{"compound": "manganese diffusion along the Σ5 (210)[001] symmetric tilt grain boundary in fcc copper", "method": "DFT-r2SCAN", "remark": "this method missed its lab check", "activation energy including any defect formation (along [001]) [eV]": 1.12, "activation energy including any defect formation (along [1-20]) [eV]": 1.12, "activation energy in the easiest direction minus the bulk's [eV]": -0.76, "activation energy in the easiest direction minus the bulk's, plus the segregation energy [eV]": -1.07}